DFT results

fragmentation of adsorbed CHNH₂ into NH₂ and CH adspecies on Al-terminated Al₃Ti(110)
functional: rev-vdW-DF2
remark: this method missed its lab check
intrinsic activation energy of the surface step, from the adsorbed reactant: 0.57 eV

α-cristobalite SiO₂(101) with 4.9 Q³ silanols/nm², Ta atom (in C6H19N3OTa; bonded to 3 N and O, and to O of the surface) of the adsorbed product of the step O-Ta(NMe2)4* + H2O → O-Ta(NMe2)3(OH)* + HNMe2 (earlier: Ta(NMe2)5 binds at O-H and loses NMe2 as HNMe2), surface coverage 0.61 nm⁻²
functional: r2SCAN ΔSCF on r2SCAN+rVV10 geometries
remark: not checked against measurements; the product may have lower forms; less sure for a transition metal in a compound
core-level Ta 4f7/2 binding-energy shift (relative to Ta bonded to 5 N in gaseous Ta(NMe2)5): 1.37 eV
initial-state part of the Ta 4f7/2 shift (relative to Ta bonded to 5 N in gaseous Ta(NMe2)5): 1.65 eV
final-state (screening) part of the Ta 4f7/2 shift (relative to Ta bonded to 5 N in gaseous Ta(NMe2)5): -0.28 eV

Pca2_1 Hf₀.₅Zr₀.₅O₂ (111) slab in vacuum (8 cation layers), polar axis along c, alternating Hf and Zr planes, 4 H₂O adsorbed on each surface and 1 H⁺ transferred from the positive to the negative surface per 45 Å² cell
functional: r2SCAN+rVV10
remark: not checked against measurements
eff. coordination no., cation layer 7 from the positive-polarization side: 6.7
eff. coordination no., cation layer 8 from the positive-polarization side: 6.7

gas-phase reaction Re(CO)5 → Re(CO)4 + CO
functional: a collision-limit estimate on CCSD(T)//PBE0-D3(BJ)
remark: not checked against measurements; the program warned about an electronic state
log10 of an upper bound on the high-pressure rate constant in s⁻¹ at 200 °C: -4.6
log10 of an upper bound on the high-pressure rate constant in s⁻¹ at 300 °C: -0.6
log10 of an upper bound on the high-pressure rate constant in s⁻¹ at 400 °C: 2.2

Ruddlesden-Popper form of Sr₄Ti₃O₁₀, (001) film clamped to the lattice of SrMoO3, space group Aea2, the ideal Ruddlesden-Popper cell's axes a ≤ b, single domain at 0 K and fixed strain
functional: r2SCAN+rVV10 with PBEsol's Born charges and ε∞
remark: this method missed its lab check; the cell is polar, so this may be a frozen ferroelectric's response; its symmetry isn't settled
min. principal dielectric constant (static): 30.3
intermediate principal static relative permittivity: 81.2
largest principal zero-frequency dielectric constant: 154

amorphous InGaZnO4 with 6.9 OH per nm², C atom (bonded to 3 H and Al; C-Al 2.00 Å; one of 2 alike) of intact adsorbed AlMe3, coverage 0.86 per nm²
functional: PBEsol ΔSCF on r2SCAN+rVV10 geometries
remark: not checked against measurements; one small patch, and a learned potential made the glass; the surface is metastable, as it has a lower form; at best metastable, as a reacted form is lower
C 1s core-level shift (CLS) referenced to C coordinated by 3 H and Al in the free AlMe3 molecule: -1.65 eV

gaseous NbFCl3⁻, triplet, anion of: trichlorofluoroniobium
functional: PBE0-D3(BJ)//ωB97X-D3(BJ)
remark: the singlet is spin-contaminated, so the true gap is probably about twice this
S–T gap E_singlet − E_triplet (without ZPVE): 0.36 eV

amorphous In-Ga-Zn oxide (In:Ga:Zn = 4:2:3), O atom (bonded to 4 In; 3.72 Å from the defect) at interstitial H (charge -1; as a hydroxyl; nearest metals Ga at 2.4 Å, Zn at 2.5 Å, Ga at 2.8 Å, Ga at 2.9 Å and In at 3.0 Å)
functional: LAK on r2SCAN geometries
remark: such values missed their lab check; a learned potential made the glass; it may ionize in a larger cell; metals trap two of the electrons, and in HSE06 such forms are almost never as stable as charge +1; includes a lasting rearrangement of the glass; the sign means little, as η is near 1
C_Q(¹⁷O): -1.70 MHz